We ran DFT-LDA on PbRu3O8 [Cmmm] (-0.5% biaxial strain in the (001) plane) and found that its density of states within about 0.4 eV of the Fermi level is 0.559 states/eV per atom, its energy relative to the unstrained cell is 0.675 meV/atom and its mean in-plane stress, positive in tension is -1.463 GPa.
We ran vdW-DF-C09 on WAsI [Pm] (-1.5% isotropic strain within the (001) plane) and found that its density of states within about 0.4 eV of the Fermi level is 0.503 states/eV per atom, its energy relative to the unstrained cell is 5.440 meV/atom and its mean in-plane stress, positive in tension is -2.694 GPa.
When Ni3Sb2PBr [C2] is calculated with r2SCAN meta-GGA, the density of states within about 0.4 eV of the Fermi level is 0.485 states/eV per atom.
When HfTaNbC3 [P3m1] is calculated with GGA-PBE, the density of states within about 0.4 eV of the Fermi level is 0.288 states/eV per atom.